Calculated properties

Compound, Space group, System, Theory, Remark, Result, expt.
monoclinic HfTi5N6, C2/m, -1.6% [100] uniaxial strain, DFT (PBEsol), -, "density of states within about 0.4 eV of the Fermi energy 0.392 states/eV per atom; strain energy 3.753 meV/atom; uniaxial stress (+ tensile, − compressive) -7.695 GPa", -
trigonal Hf3Mo3C2N4, P-3m1, under an applied pressure of 10 GPa, DFT (PBEsol), -, density of states within about 0.4 eV of the Fermi energy 0.439 states/eV per atom, -
MnP-type NiSi, Pnma, -, DFT (PBEsol), -, density of states within about 0.4 eV of the Fermi energy 0.266 states/eV per atom, -
orthorhombic CdMnTe2, Pmmm, -, DFT (PBEsol), doubtful, density of states within about 0.4 eV of the Fermi energy 0.235 states/eV per atom, -
FeB-type HfSi, Pnma, -, r2SCAN meta-GGA, -, density of states within about 0.4 eV of the Fermi energy 0.245 states/eV per atom, -
LaIr3, R-3m, at 16 GPa, r2SCAN meta-GGA, -, density of states within about 0.4 eV of the Fermi energy 0.802 states/eV per atom, -
tetragonal MoTi3Nb2N6, P4/mmm, -, DFT-LDA, -, density of states within about 0.4 eV of the Fermi energy 0.518 states/eV per atom, -
Zn3O4, Fd-3m, -, DFT (PBEsol), -, density of states within about 0.4 eV of the Fermi energy 0.812 states/eV per atom, -
monoclinic ordered WSe0.25Te1.75, Pm, ε_biax = +1.5% in the (001) plane, r2SCAN+D3(BJ), -, density of states within about 0.4 eV of the Fermi energy 0.248 states/eV per atom; strain energy 6.189 meV/atom; average in-plane stress (σ_xx + σ_yy)/2 (tensile > 0) 2.467 GPa, -
monoclinic Co2Ni3CuAl6, Cm, -4.5% [001] uniaxial strain, RPBE, -, density of states within about 0.4 eV of the Fermi energy 0.487 states/eV per atom, -
trigonal Au4Pd5Sn3, P3m1, using the Au4Cu5Sn3 cell parameters, DFT (PBEsol), -, density of states within about 0.4 eV of the Fermi energy 0.381 states/eV per atom, -
orthorhombic TiW2MoS8, Pmm2, -, GFN1-xTB (tight binding), -, density of states within about 0.4 eV of the Fermi energy 0.363 states/eV per atom; arithmetic mean of the Voigt and Reuss shear moduli 26.17 GPa; Hill-averaged Young's modulus 67.86 GPa, -
Sc2Fe17C3, R-3m, "+2.4% uniaxial strain along [0001], other dimensions held", revPBE, -, density of states within about 0.4 eV of the Fermi energy 0.986 states/eV per atom; spin polarization P close to the Fermi level -9.26 %; largest on-site spin moment 2.395 μ_B, -
orthorhombic ordered Hf0.5Zr0.5VO4, C222, -, DFT (PBEsol), doubtful, density of states within about 0.4 eV of the Fermi energy 0.435 states/eV per atom; spin polarization P close to the Fermi level 91.56 %, -
TiMo3S4Se4, Pmm2, +2% biaxial strain in the (010) plane, DFT-LDA, "doubtful: the average over energy may be far from the value at the Fermi level itself, and can even change the other way", density of states within about 0.4 eV of the Fermi energy 0.340 states/eV per atom, -
CoNi3Si8, C2/m, -2% biaxial strain in the (100) plane, vdW-DF-C09, -, density of states within about 0.4 eV of the Fermi energy 0.200 states/eV per atom; strain energy 10.56 meV/atom; average in-plane stress (σ_xx + σ_yy)/2 (tensile > 0) -6.743 GPa, -
PdPt, Imma, -, DFT-LDA, doubtful, density of states within about 0.4 eV of the Fermi energy 1.517 states/eV per atom, -
trigonal TaMoTe4, P-3m1, -, revPBE, doubtful, density of states within about 0.4 eV of the Fermi energy 0.422 states/eV per atom, -
magnetite (ferroferric oxide), Fd-3m, under an applied pressure of 4 GPa, DFT (PBEsol), -, density of states within about 0.4 eV of the Fermi energy 0.500 states/eV per atom; spin polarization P close to the Fermi level -61.02 %; largest on-site spin moment 3.447 μ_B, "Fe3O4 (Fd-3m) at ambient pressure: ordered moment = 3.7 μB (powder, for Fe, 298 K, B (octahedral) site, room temperature uncertain)"
rhombohedral RuCu4Al10, R-3m, ε_biax = +1.6% in the (0001) plane, DFT (PBE), -, density of states within about 0.4 eV of the Fermi energy 0.341 states/eV per atom, -
orthorhombic AgCuAs2S2, Pmn2_1, -1.5% axial strain along [100] at fixed cross-section, PBE+D3(BJ), -, density of states within about 0.4 eV of the Fermi energy 0.079 states/eV per atom, -
trigonal ordered ZrS0.5Se0.75Te0.75, P3m1, -, optB88-vdW, -, density of states within about 0.4 eV of the Fermi energy 0.508 states/eV per atom, -
monoclinic MnFe2, C2/m, -2.25% [100] uniaxial strain, rSCAN, doubtful, density of states within about 0.4 eV of the Fermi energy 0.868 states/eV per atom; largest on-site spin moment 2.171 μ_B, -
CoNi3Si2, Pmc21, -, SCAN, -, density of states within about 0.4 eV of the Fermi energy 0.485 states/eV per atom, -